Computed values

* C<sub>4</sub>H<sub>10</sub>O (P1): r2SCAN+SOC electronic band gap at the r2SCAN+SOC level 6.50 eV
* RbLiTlSe<sub>2</sub> (C2/m): r2SCAN+rVV10 occupied Se 4p band center relative to the Fermi level -2.51 eV
* K<sub>3</sub>CuP<sub>2</sub>S<sub>7</sub> (P2<sub>1</sub>/c): r2SCAN+rVV10 dE_g/dP -12.4 meV/GPa, calculated band gap volume deformation potential 0.27 eV, calculated rate of change of the minimum vertical gap with the natural logarithm of volume 0.47 eV, B 21.7 GPa
* PdAu<sub>14</sub>Ga (Amm2): DFT-r2SCAN density of states at the Fermi level 0.31 per eV per atom
* ZrNb(PO<sub>4</sub>)<sub>3</sub> (R3c): DFT-HSE06 calculated minimum direct band gap 4.65 eV, calculated E<sub>g</sub>^SOC 4.64 eV
* CoPtGe<sub>2</sub> (Pmc2<sub>1</sub>): DFT-r2SCAN mean atomic volume 14.6 Å³/atom
* C<sub>30</sub>H<sub>34</sub> (P-1): r2SCAN+rVV10 VB1–VB2 splitting 0.45 eV
* Mn2IrO6 (Pnnm): r2SCAN+U calculated band gap 0.00 eV
* K3GaF6 (P21/c): DFT-r2SCAN average electron effective mass 0.56 m_0
* BaAs2O6 (P63/mcm): DFT-r2SCAN formation enthalpy -1.92 eV/atom
* ReS2O9Cl (P-1): r2SCAN+rVV10 shifted to the HSE06 gap RI at 589 nm (32° from the c axis) 1.82, refractive index for 589 nm light polarised at an angle of 52° to the a-axis 1.92, index of refraction at 30° to the b-axis for a wavelength of 589 nm 2.00
* Sr3MgRu2O9 (P-3m1): DFT-r2SCAN m<sub>n</sub>* parallel to the (001) plane 1.9 m_0, c-axis electron effective mass 5.2 m_0
* K<sub>2</sub>ReBr<sub>4</sub>F<sub>2</sub> (C2/m): r2SCAN+rVV10 shifted to the HSE06 gap calculated onset energy in excess of the band gap E<sub>g</sub> 0.18 eV, energy at which direct absorption first reaches 10 per micrometre 3.35 eV, absorption coefficient at 589 nm from direct transitions 0.00 per μm, η<sub>max</sub> of an ideal 0.5 μm thick solar cell (direct transitions only) 3.6 %
* MgAg<sub>8</sub>In<sub>2</sub> (C2/m): DFT-r2SCAN density of states at the Fermi level 0.26 per eV per atom
* Ga<sub>2</sub>I<sub>3</sub> (P2<sub>1</sub>/c): r2SCAN+SOC spin splitting of the valence band 0.00 meV, spin-splitting parameter α of the valence band 0.00 eV Å, magnitude of the conduction-band spin splitting 0.00 meV, conduction-band spin-splitting constant α 0.00 eV Å
* Ta<sub>3</sub>Mn<sub>8</sub>Zn (P3m1): DFT-r2SCAN net magnetic moment μ 0.00 μ_B/atom